Computed values

Compound  System  Functional  Remark  Result
near-interface In_Hf in an a-HfO2/a-InGaZn4O7 stack  5-coordinated site (all O) in amorphous HfO2, 0.7 Å away from interface 1  HISS  one site in one model; a metastable level in HSE06; involves a charge at which the stack's own anions bond to each other; the same calculation in HSE06 missed its lab check  transition level above valence band of amorphous InGaZn4O7 (+1/0) 2.17 eV
near-interface Sn_Zn in an a-Al2O3/a-InGaZn4O7 stack  3-coordinated site (all O) in amorphous Al2O3, 0.3 Å away from interface 2  HSE  one site in one model; a metastable level; this method missed its lab check  transition level above valence band of amorphous InGaZn4O7 (+2/+1) 2.10 eV; transition level below conduction band of amorphous InGaZn4O7 (+2/+1) 0.38 eV; transition level above valence band of amorphous Al2O3 (+2/+1) 2.18 eV; transition level below conduction band of amorphous Al2O3 (+2/+1) 3.25 eV; transition level above valence band of amorphous InGaZn4O7 (+1/0) 1.69 eV; transition level below conduction band of amorphous InGaZn4O7 (+1/0) 0.78 eV